Calculations on the reaction [C5H15N2Si]* + Hf(NMe2)4 → NMe2* + [C5H15N2Si]Hf(NMe2)3* (Hf(NMe2)4 = tetrakis(dimethylamido)hafnium) at a full inhibitor layer of tris(dimethylamino)(methyl)silane (bound by SiMe(NMe2)3 → SiC5H15N2* + C2H6N*; 1.3 per nm²) on clean W(110) surface (1.48 nm² periodic slab model) with r²SCAN+rVV10 (remark: not checked against measurements; from a constrained structure, not a true saddle) yield a transition-state energy (relative to the separated reactants) of 2.82 eV and an activation barrier (from the adsorbed state) of 3.75 eV.

Calculations on the reaction Al(iBu)3 → C12H26Al* + H* (by C-H scission; Al(iBu)3 = triisobutylaluminium) at a full inhibitor layer of aniline (bound by aniline → C6H6N* + ½ H2; 2.6 per nm²) on clean Mo(110) surface (1.54 nm² surface unit cell, gas-phase pressure of 10 Pa) with transition-state theory on r²SCAN+rVV10 (remark: not checked against measurements; from a constrained structure, not a true saddle; with estimated vibrations) yield a log10 of the prefactor of the reaction from the adsorbed state in s⁻¹ (250 °C) of 11.9 and a log10 of the rate constant of the reaction from the adsorbed state in s⁻¹ (250 °C) of -16.2.